TiAlN2 (I41/amd), iodine interstitial migration, at rest I takes a site of N and pushes that atom out, at the highest saddle for diffusion within the (001) plane, I next to 4 N and 3 Al and 4 Ti, host N displaced off the lattice sites by r2SCAN meta-GGA -> nearest I–N separation 2.23 Å, nearest I–Al separation 2.30 Å, nearest I–Ti separation 2.34 Å, distance from I to the nearest ideal N lattice site (vacant) 0.66 Å